Computed values

Cleavage along the (210) plane of CTi (Fm3̄m) (cut between atomic planes 0.97 Å apart, with Ti and C outermost on both sides) was studied in RPBE on rescaled r²SCAN geometries (remark: not checked against measurements), where its unrelaxed work of separation (both surfaces combined) equals 5.74 J/m2 and its rigid-block cohesive strength estimated at the separation of maximum traction in r2SCAN equals 39.2 GPa.